Computed values

monoclinic Hf0.75Zr0.25O2 (P21/c) alloyed with Ti at 6.25% of the metal sites, zero stress, one Hf23Zr7Ti2O64 special quasirandom structure (SQS) | r2SCAN+rVV10 | average clamped static dielectric constant: 19.0 | minimum principal static dielectric constant (clamped, constant strain): 15.2 | intermediate principal clamped static permittivity ε^S: 19.9 | highest principal static k value at fixed strain: 22.0